DFT-r2SCAN predicts that PuCa$_{2}$KO$_{6}$ (space group R3, no. 146) has a minimum Pu–O interatomic distance of 1.99 Å, a minimum Ca–O interatomic distance of 2.29 Å and a minimum K–O interatomic distance of 2.54 Å. r2SCAN+rVV10 predicts that Tl3In4GaI8 (space group R-3m) has a minimum Ga–I interatomic distance of 3.36 Å, a minimum In–I interatomic distance of 3.42 Å and a minimum Tl–I interatomic distance of 3.45 Å. DFT-r2SCAN gives sodium bromite (space group P2$_{1}$/c, no. 14) a minimum Br–O interatomic distance of 1.74 Å and a minimum Na–O interatomic distance of 2.38 Å. r2SCAN+rVV10 predicts that TcTl$_{3}$Br$_{7}$ (space group Cm, no. 8) has a minimum Tc–Br interatomic distance of 2.51 Å and a minimum Tl–Br interatomic distance of 2.90 Å. DFT-r2SCAN predicts that Cu$_{2}$Mg$_{2}$Ca$_{3}$P$_{4}$ (space group P$\bar{3}$m1, no. 164) has a minimum Cu–P interatomic distance of 2.37 Å, a minimum Mg–P interatomic distance of 2.50 Å and a minimum Ca–P interatomic distance of 2.97 Å. DFT-r2SCAN gives Pt$_{2}$Ge$_{3}$ (space group P2$_{1}$/m, no. 11) a minimum Pt–Ge interatomic distance of 2.47 Å and a shortest Ge–Ge distance of 2.50 Å. DFT-r2SCAN gives Sc2BiS (space group R-3m) a minimum Sc–S interatomic distance of 2.65 Å and a minimum Sc–Bi interatomic distance of 2.96 Å. DFT-r2SCAN predicts that Rh$_{2}$MgBa$_{3}$O$_{9}$ (space group P6$_{3}$/mmc, no. 194) has a minimum Rh–O interatomic distance of 1.91 Å, a minimum Mg–O interatomic distance of 2.07 Å and a minimum Ba–O interatomic distance of 2.88 Å. r2SCAN+rVV10 predicts that SnRb$_{2}$As$_{2}$ (space group Ibam, no. 72) has a minimum Sn–As interatomic distance of 2.63 Å and a minimum Rb–As interatomic distance of 3.52 Å. DFT-r2SCAN gives UBeBaN$_{3}$ (space group P2$_{1}$/m, no. 11) a minimum Be–N interatomic distance of 1.67 Å, a minimum U–N interatomic distance of 2.21 Å and a minimum Ba–N interatomic distance of 2.87 Å. r2SCAN+rVV10 gives TmNd$_{2}$Rb$_{3}$Te$_{6}$ (space group C2/m, no. 12) a minimum Tm–Te interatomic distance of 3.07 Å, a minimum Nd–Te interatomic distance of 3.18 Å and a minimum Rb–Te interatomic distance of 3.59 Å. DFT-r2SCAN predicts that AuCu$_{3}$Pt (space group C2/c, no. 15) has a shortest Cu–Cu distance of 2.58 Å, a minimum Pt–Cu interatomic distance of 2.60 Å and a minimum Cu–Au interatomic distance of 2.65 Å. r2SCAN+U predicts that Ni$_{2}$CdTeO$_{6}$ (space group R3, no. 146) has a minimum Te–O interatomic distance of 1.93 Å, a minimum Ni–O interatomic distance of 2.02 Å and a minimum Cd–O interatomic distance of 2.18 Å. DFT-r2SCAN gives Zn$_{4}$AuCu$_{4}$ (space group I4/mmm, no. 139) a shortest Cu–Cu distance of 2.54 Å, a shortest Zn–Zn distance of 2.55 Å and a minimum Au–Zn interatomic distance of 2.68 Å. DFT-r2SCAN predicts that Cm(OH)$_{2}$Cl (space group P2$_{1}$/m, no. 11) has a minimum O–H interatomic distance of 0.97 Å, a Cm–O nearest-neighbor distance of 2.40 Å and a minimum H–Cl interatomic distance of 2.53 Å. DFT-r2SCAN predicts that Ga$_{2}$Ni$_{5}$Sb (space group I4/mmm, no. 139) has a minimum Ni–Ga interatomic distance of 2.45 Å, a shortest Ni–Ni distance of 2.63 Å and a minimum Ni–Sb interatomic distance of 2.63 Å. DFT-r2SCAN predicts that Ti$_{5}$HfC$_{6}$ (space group C2/m, no. 12) has a minimum Ti–C interatomic distance of 2.15 Å and a minimum Hf–C interatomic distance of 2.23 Å. DFT-r2SCAN gives GaTi$_{4}$CN$_{2}$ (space group P6$_{3}$/mmc, no. 194) a minimum Ti–N interatomic distance of 2.07 Å, a minimum Ti–C interatomic distance of 2.13 Å and a minimum Ti–Ga interatomic distance of 2.77 Å. DFT-r2SCAN gives TaPu$_{2}$Ce$_{3}$N$_{6}$ (space group C2/m, no. 12) a minimum Ta–N interatomic distance of 2.19 Å, a minimum Pu–N interatomic distance of 2.43 Å and a minimum Ce–N interatomic distance of 2.45 Å. DFT-r2SCAN predicts that Nb$_{2}$S$_{2}$ICl (space group Imm2, no. 44) has a minimum Nb–S interatomic distance of 2.39 Å, a minimum Nb–Cl interatomic distance of 2.71 Å and a minimum Nb–I interatomic distance of 2.99 Å. DFT-r2SCAN predicts that AlInY (space group P$\bar{6}$m2, no. 187) has a minimum In–Al interatomic distance of 2.71 Å and a minimum Y–In interatomic distance of 3.26 Å. DFT-r2SCAN predicts that In$_{3}$Pt$_{4}$Ba$_{2}$ (space group Cmce, no. 64) has a minimum Pt–In interatomic distance of 2.77 Å and a minimum Ba–Pt interatomic distance of 3.08 Å. r2SCAN+rVV10 gives Sn$_{2}$PbPo$_{3}$ (space group Immm, no. 71) a minimum Sn–Po interatomic distance of 3.23 Å and a minimum Pb–Po interatomic distance of 3.26 Å. DFT-r2SCAN gives In$_{7}$AuBa$_{2}$ (space group P$\bar{4}$m2, no. 115) a shortest In–In distance of 2.86 Å, a minimum Au–In interatomic distance of 2.87 Å and a minimum Ba–In interatomic distance of 3.77 Å. DFT-r2SCAN predicts that SnNi$_{4}$Sc (space group F$\bar{4}$3m, no. 216) has a shortest Ni–Ni distance of 2.42 Å, a minimum Ni–Sn interatomic distance of 2.83 Å and a minimum Sc–Ni interatomic distance of 2.83 Å. r2SCAN+rVV10 gives Nb$_{2}$TiSe$_{2}$S$_{4}$ (space group R3m, no. 160) a minimum Nb–S interatomic distance of 2.49 Å and a minimum Ti–Se interatomic distance of 2.54 Å. DFT-r2SCAN predicts that Nb$_{6}$SrTl$_{2}$Cl$_{18}$ (space group R$\bar{3}$, no. 148) has a minimum Nb–Cl interatomic distance of 2.46 Å, a minimum Sr–Cl interatomic distance of 2.92 Å and a minimum Tl–Cl interatomic distance of 3.32 Å. r2SCAN+U predicts that Fe$_{2}$LaSr$_{3}$O$_{8}$ (space group Amm2, no. 38) has a minimum Fe–O interatomic distance of 1.88 Å, a minimum La–O interatomic distance of 2.31 Å and a minimum Sr–O interatomic distance of 2.43 Å. DFT-r2SCAN predicts that Cu$_{2}$PdCa$_{8}$ (space group Cm, no. 8) has a minimum Ca–Cu interatomic distance of 2.90 Å and a minimum Ca–Pd interatomic distance of 3.00 Å. DFT-r2SCAN gives MgTi$_{2}$O$_{10}$P$_{2}$ (space group Fdd2, no. 43) a minimum P–O interatomic distance of 1.50 Å, a minimum Ti–O interatomic distance of 1.78 Å and a minimum Mg–O interatomic distance of 1.97 Å. DFT-r2SCAN predicts that LaC2BrO6 (space group C2/c) has a minimum C–O interatomic distance of 1.24 Å, a minimum Br–O interatomic distance of 2.08 Å and a minimum La–O interatomic distance of 2.41 Å. r2SCAN+rVV10 predicts that HgNaCsCl$_{4}$ (space group P2$_{1}$/m, no. 11) has a minimum Hg–Cl interatomic distance of 2.42 Å, a minimum Na–Cl interatomic distance of 2.73 Å and a minimum Cs–Cl interatomic distance of 3.43 Å.